Simulation summary

crystal, system, functional, remark, result
amorphous Ga-Zn-O with Ga:Zn = 2:1, "O atom (bonded to 2 Ga and 1 Zn; 3.62 Å from the defect) at interstitial H (charge +1; as a hydroxyl; nearest metals Zn at 2.3 Å, Ga at 2.4 Å, Zn at 2.6 Å, Zn at 2.8 Å and Ga at 3.1 Å)", r2SCAN meta-GGA, "not checked against measurements; a learned potential made the glass; without the cell's charged background, about 0.2 eV higher per unit of positive charge; with the core hole its sign may differ", initial-state O 1s binding energy relative to the average for oxygen in the defect-free film -0.01 eV; initial-state oxygen 1s core-electron binding energy minus that of the same atom without the defect 0.09 eV
sodium–mercury neutral-atom pair in isolation, most stable electronic state found, scalar-relativistic r²SCAN, -, energy difference ΔE between the second-lowest and lowest electronic configurations found at a separation of 1.5 Å 0.15 eV; energy difference ΔE between the second-lowest and lowest electronic configurations found at a separation of 1.6 Å 0.21 eV; energy difference ΔE between the second-lowest and lowest electronic configurations found at a separation of 1.8 Å 0.34 eV; energy difference ΔE between the second-lowest and lowest electronic configurations found at a separation of 2 Å 0.48 eV; energy difference ΔE between the second-lowest and lowest electronic configurations found at a separation of 2.2 Å 0.65 eV; energy difference ΔE between the second-lowest and lowest electronic configurations found at a separation of 2.4 Å 0.81 eV
"MFM capacitor at V = 0 (film: Pca21 Hf₀.₅Zr₀.₅O₂ (111), both electrodes: Ru (0001))", "6 cation planes thick, ordered alloy, hcp Ru strained to fit the film, abrupt single-domain model, polarization counted from cubic fluorite, with 1 O added for each outermost cation at its top interface, at the top electrode", PBEsol with a finer k-mesh on r²SCAN+rVV10 geometries, the same calculation in r2SCAN+rVV10 missed its lab check; includes any change in the interface's bonding, electron barrier with polarization pointing away from the electrode minus that with it pointing toward the electrode -0.02 eV
2H-WSe₂ (P63/mmc) with a substitutional Ta_W density of 5.0×10²⁰ cm⁻³ (3.12% of the W sublattice), "ordered uncharged dopants in a bulk layered crystal, r2SCAN+rVV10-optimized lattice of the undoped material, spin-orbit effects ignored", LAK on r²SCAN+rVV10 geometries, the same calculation in HSE06 missed its lab check, "m_opt,c of the pristine host under rigid-band hole doping to the same carrier concentration 1.08 m₀; conductivity effective mass perpendicular to c for the undoped host with rigid bands at the same hole concentration 0.754 m₀"